{"formula": "Fe3Ni2Pd", "sg": "C2/m", "case": "(001) in-plane biaxial strain of -1%", "xc": "GGA-PBEsol", "magnetic moment [μB/atom]": 1.57}
{"formula": "ordered W0.5Mo0.5O3", "sg": "P4/mmm", "case": "P4/mmm-type order, 33% pairs of dissimilar atoms", "xc": "GGA-PBEsol", "energy relative to the Fm-3m order [meV/atom]": -0.992}